Simulation summary

At the PET-OMat-S (machine-learned potential) level, Ba3SrPt3 (R-3) shows a frequency of the lowest Γ-point optical mode (negative values denote imaginary frequencies) of 39.40 cm^-1.
At the r2SCAN level, a neutral missing arsenic atom (V_As) in Cu3AsTe4 (#121) (32 atoms/cell) shows a density of states within about 0.4 eV of the Fermi energy of 0.531 states/eV per atom.
At the HSE06 level, a cadmium atom occupying a palladium lattice site (Cd_Pd) (site 1 of 3) in Sr2Pd4InAs3 (#21) (1-in-12 replacement) shows a density of states within about 0.4 eV of the Fermi energy of 0.390 states/eV per atom.
According to LDA, ordered BaTe0.25Se0.75 (#229) (remark: doubtful: it includes the strain energy of another functional's geometry) has a ΔE_mix vs. Pm-3m BaTe and Pm-3m BaSe of 18.81 meV atom⁻¹.
At the MACE-MPA-0 (machine-learned potential) level, TiRu4SiGe2 (Pmmm) shows a shear modulus (VRH average) of 110.3 GPa, a Hill-averaged Young's modulus of 290.5 GPa, a highest phonon frequency at q = 0 for the cell used in the calculation of 316.1 cm^-1, a ΔE_mix vs. Pmmm TiRu4Si3 and Pmmm TiRu4Ge3 of 13.60 meV atom⁻¹, a polycrystalline Poisson's ratio ν (Hill average) of 0.316 and a polycrystalline P-wave velocity of 6.554 km s⁻¹.
According to r2SCAN, a ScHfP2(11-20) slab (#166) (12.9 Å slab) has a density of states within about 0.2 eV of the Fermi energy of 0.431 states/eV per atom.
According to PBEsol, BaMgAgAl (#160) has a density of states within about 0.4 eV of the Fermi energy of 0.666 states/eV per atom.
According to HSE06, a Ti3IrO(110) slab (#63) (5.7 Å slab) (remark: doubtful: the cells may differ in a second way, such as a distortion that only some of them made, so their differences needn't come from the stated change) has a workfunction of 2.8 eV.
At the LDA level, an indium atom occupying a tin lattice site (In_Sn) in TlSn2Br5 (#69) (1-in-8 replacement) (remark: doubtful: the moment doesn't fit the electron count, so bands are partly filled on this k-mesh) shows a total spin moment per cell of 0.889 μ_B and a largest local magnetic moment (spin contribution) of 0.337 μ_B.
At the r2SCAN+D3(BJ)-ATM level, a phosphorus atom occupying a tellurium lattice site (P_Te) in Y2Se2Te (#71) (1-in-7 replacement) shows a total spin moment per cell of 1 μ_B and a largest local magnetic moment (spin contribution) of 0.624 μ_B.
At the HSE06+D3 level, a freestanding sheet of AlPSiS (#156) (thickness 1 layer) shows a cleaving energy of 0.2 J/m².
At the r2SCAN level, the (010) surface of ScMoB2 (Amm2) (6.5 Å film) shows a workfunction of 3.7 eV.
At the rVV10 level, Nb10Se3O (Amm2) shows a ΔH_f of -0.5 eV per atom.
At the PBEsol level, a lanthanum atom occupying an yttrium lattice site (La_Y) in Mg7Y3Ru (#194) (1-in-12 replacement) shows a density of states within about 0.4 eV of the Fermi energy of 0.663 states/eV per atom.
At the HSE06+D3 level, a freestanding sheet of ZrSSe (#10) (thickness 1 layer) shows a computed smallest valence-to-conduction band gap at the same k-point of 1.456 eV.
At the PBEsol level, the (111) surface of Pt3O4 (Pm-3n) (8.1 Å film) shows a density of states within about 0.2 eV of the Fermi energy of 0.866 states/eV per atom.